First-principles data

Crystal; Space group; Case; Method; Remark; Result
Zn₅PbS₅Se; P3m1, trigonal; -; DFT (PBEsol); -; "lowest optical-branch frequency at the BZ center (negative for an imaginary mode) -27.61 cm⁻¹; orientationally averaged electronic relative permittivity εr,∞ 6.911; isotropically averaged refractive index n(λ → ∞) 2.629"
Rh₂NbZr₂; Immm, orthorhombic; -; r2SCAN meta-GGA; -; lowest optical-branch frequency at the BZ center (negative for an imaginary mode) 82.61 cm⁻¹
ordered Ta₀.₅Nb₀.₅As; Imm2, orthorhombic; -; DFT-LDA; -; lowest optical-branch frequency at the BZ center (negative for an imaginary mode) 135.1 cm⁻¹
IrFeLaAsP; C222, orthorhombic; -; PET-OMat-S (machine-learned potential); -; lowest optical-branch frequency at the BZ center (negative for an imaginary mode) -37.29 cm⁻¹
NbW4V5; P4/mmm; -; DFT (PBEsol); -; lowest optical-branch frequency at the BZ center (negative for an imaginary mode) 37.32 cm⁻¹
IrTaTi₂; Ama2, orthorhombic; -; PET-MAD-S 1.6 (machine-learned potential); -; lowest optical-branch frequency at the BZ center (negative for an imaginary mode) 102.6 cm⁻¹
AlCu₂W; P4/mmm, tetragonal; -; PET-OMat-S (machine-learned potential); -; lowest optical-branch frequency at the BZ center (negative for an imaginary mode) 132.7 cm⁻¹
AlGa₃SbAs₃; P3m1, trigonal; -; GFN1-xTB (tight binding); -; lowest optical-branch frequency at the BZ center (negative for an imaginary mode) 27.30 cm⁻¹
IrBO₃; R3̄c, rhombohedral; -; r2SCAN meta-GGA; -; lowest optical-branch frequency at the BZ center (negative for an imaginary mode) 217.8 cm⁻¹
Ni₄PtFe; C2/m, monoclinic; -; MACE-MPA-0 (machine-learned potential); -; lowest optical-branch frequency at the BZ center (negative for an imaginary mode) 126.1 cm⁻¹
InKI₃; R3̄, rhombohedral; -; SevenNet-l3i5 (machine-learned potential); -; lowest optical-branch frequency at the BZ center (negative for an imaginary mode) 27.63 cm⁻¹
C4F12O5Sb2; C2/c; at 1 GPa; HSE06+D3(BJ); -; lowest optical-branch frequency at the BZ center (negative for an imaginary mode) 32.71 cm⁻¹
NiSr₃O; Pm3̄m, cubic; -; PET-OMat-S (machine-learned potential); -; lowest optical-branch frequency at the BZ center (negative for an imaginary mode) 70.05 cm⁻¹
MgCd₃S₂Te₂; Pm, monoclinic; -; MACE-MPA-0 (machine-learned potential); -; lowest optical-branch frequency at the BZ center (negative for an imaginary mode) 34.07 cm⁻¹
Kr; P6₃/mmc, hexagonal; [11̄00] axis strained by +2%, remaining dimensions unchanged; r2SCAN+D3(BJ); -; lowest optical-branch frequency at the BZ center (negative for an imaginary mode) 23.12 cm⁻¹
C₄H₈N₂OS; P2₁/c, monoclinic; at a pressure of 4 GPa; rVV10; doubtful: the cell isn't fully relaxed; lowest optical-branch frequency at the BZ center (negative for an imaginary mode) 67.57 cm⁻¹
C₁₁H₁₅CuCl₂N₂O₂; P1, triclinic; at a pressure of 1 GPa; r2SCAN+D3(BJ); -; lowest optical-branch frequency at the BZ center (negative for an imaginary mode) 41.54 cm⁻¹
Al₄InP₄N; Imm2, orthorhombic; -; SevenNet-l3i5 (machine-learned potential); -; lowest optical-branch frequency at the BZ center (negative for an imaginary mode) 80.46 cm⁻¹
Ga₅In₂P₅Sb₂; R3m, rhombohedral; -; SevenNet-0 (machine-learned potential); -; lowest optical-branch frequency at the BZ center (negative for an imaginary mode) 24.72 cm⁻¹
Gd₄Rb₃CsTe₈; R3̄m, rhombohedral; -; DFT (PBEsol); -; lowest optical-branch frequency at the BZ center (negative for an imaginary mode) 40.35 cm⁻¹
Ni₃Pd₂PtCo₄; P4mm, tetragonal; -; r2SCAN meta-GGA; -; lowest optical-branch frequency at the BZ center (negative for an imaginary mode) 52.43 cm⁻¹
FeCaSrN₂; C2/m, monoclinic; -; PET-OMat-S (machine-learned potential); not the ground state; lowest optical-branch frequency at the BZ center (negative for an imaginary mode) 101.2 cm⁻¹
Au₂YMg; P4/mmm, tetragonal; -; DFT (PBEsol); -; lowest optical-branch frequency at the BZ center (negative for an imaginary mode) 63.17 cm⁻¹
Al₂ScInN₄; P3m1, trigonal; -; MACE-MPA-0 (machine-learned potential); -; lowest optical-branch frequency at the BZ center (negative for an imaginary mode) 52.35 cm⁻¹
Al₂WNb₃C₂; P3m1, trigonal; -; HSE06 hybrid DFT; -; lowest optical-branch frequency at the BZ center (negative for an imaginary mode) 79.62 cm⁻¹
Zn₂SiS₄; I4̄2d, tetragonal; -; SevenNet-0 (machine-learned potential); -; lowest optical-branch frequency at the BZ center (negative for an imaginary mode) 59.05 cm⁻¹
Sn3Ge12Si; P3m1; -; GFN1-xTB (tight binding); -; lowest optical-branch frequency at the BZ center (negative for an imaginary mode) 23.16 cm⁻¹
PbGeP₂; I4̄2d, tetragonal; -; PET-MAD-S 1.6 (machine-learned potential); -; lowest optical-branch frequency at the BZ center (negative for an imaginary mode) 38.20 cm⁻¹
Co5WSi4; P4/mmm; -; DFT (PBEsol); -; lowest optical-branch frequency at the BZ center (negative for an imaginary mode) 71.74 cm⁻¹
Zn₂SnCdO₄; Imm2, orthorhombic; -; SevenNet-0+D3(BJ) (machine-learned potential); -; lowest optical-branch frequency at the BZ center (negative for an imaginary mode) -113.2 cm⁻¹
Na2Nb2Se3Te; P3m1; -; DFT (PBEsol); -; lowest optical-branch frequency at the BZ center (negative for an imaginary mode) 35.44 cm⁻¹
SnNaH; P2₁/m, monoclinic; -; r2SCAN meta-GGA; -; lowest optical-branch frequency at the BZ center (negative for an imaginary mode) 86.06 cm⁻¹